Simulation summary

Crystal, Space group, Method, WF [eV]
rhombohedral MnCo5Ga4(10-14) surface, "R-3m, rhombohedral", DFT-r2SCAN, 4.6